## K2Zr(PO4)2 [P-3, no. 147]
r2SCAN meta-GGA results
energy spacing of the two uppermost valence bands: 0.00 eV

## Rb2PuF6 [P-3m1, no. 164]
r2SCAN meta-GGA results
nearest-neighbour Pu–F distance: 2.16 Å
nearest-neighbour Rb–F distance: 2.87 Å

## LiCa2MnH6 [Fm-3m, no. 225]
r2SCAN meta-GGA results
energy spacing of the two uppermost valence bands: 0.00 eV

## SrCuScTe2Se [Cmcm, no. 63]
r²SCAN+rVV10 results
a-axis hole mass m_h,a: 0.21 m_0
hole effective mass along b: 0.67 m_0
hole effective mass along c: 1.2 m_0

## YCuS2 [P21/c]
r2SCAN meta-GGA results
nearest-neighbour Cu–S distance: 2.30 Å
nearest-neighbour Y–S distance: 2.76 Å

## Hf2Co3Zn [R-3m, no. 166]
r2SCAN meta-GGA results
Hf magnetic moment: -0.28 μB
Co magnetic moment: 1.53 μB

## NaGeNbO5 [P21/c]
r2SCAN meta-GGA results
theoretical energy gap: 3.78 eV

## C14H13AgN2O10 [P-1, no. 2]
r²SCAN with spin–orbit coupling results
spin splitting of the valence band: 0.00 meV
k-linear spin-splitting coefficient of the valence band: 0.00 eV Å
conduction-band spin splitting Δ_c: 0.00 meV
linear spin-splitting coefficient of the conduction band: 0.00 eV Å

## Al(OH)2I·2H2O [C2/c, no. 15]
r²SCAN+rVV10 shifted to the HSE06 gap results
n(0): 1.66
ε_∞: 2.74
n at 589 nm: 1.68
birefringence Δn at long wavelengths: 0.058
optical anisotropy Δn (589 nm): 0.061
Abbe no.: 37

## Co3OF5 [Pmn21]
r²SCAN+U shifted to the HSE06 gap results
index of refraction along a at a wavelength of 589 nm: 1.77
refractive index along the b axis at 589 nm: 2.01
refractive index at 589 nm for light polarized along c: 2.00

## BaTiP2S8 [P-3]
r2SCAN meta-GGA results
band gap pressure coefficient: -11.1 meV/GPa
theoretical slope of E_g versus the natural logarithm of volume: 0.40 eV
theoretical hydrostatic deformation potential of the lowest direct gap (dE/d ln V): 0.39 eV
bulk modulus (K): 35.6 GPa

## Ba2SnO2Se2 [I4/mmm, no. 139]
r2SCAN meta-GGA results
B/G: 1.81
longitudinal sound velocity v_L: 3.95 km/s
v_t: 2.23 km/s
average acoustic velocity: 2.48 km/s
characteristic Debye temperature Θ: 261 K
minimum lattice thermal conductivity: 0.59 W/m-K

## Pd4PtCu4 [I4/mmm, no. 139]
r2SCAN meta-GGA results
11 component of the elastic stiffness tensor in Voigt notation: 280 GPa
12 component of the elastic stiffness tensor in Voigt notation: 115 GPa
13 component of the elastic stiffness tensor in Voigt notation: 161 GPa
33 component of the elastic stiffness tensor in Voigt notation: 211 GPa
44 component of the elastic stiffness tensor in Voigt notation: 83.6 GPa
66 component of the elastic stiffness tensor in Voigt notation: 30.3 GPa

## InCr2VO6 [R3, no. 146]
r²SCAN+U results
nearest-neighbour Cr–O distance: 1.97 Å
nearest-neighbour V–O distance: 2.01 Å
nearest-neighbour In–O distance: 2.09 Å

## W2Ni3Si [Amm2, no. 38]
r2SCAN meta-GGA results
worst-axis ρ_0λ: 25.6 ×10⁻¹⁶ Ω m²
current spin polarisation P: 27 %

## Cs2RbRh3F12 [R-3m, no. 166]
r2SCAN meta-GGA results
energy spacing of the two uppermost valence bands: 0.00 eV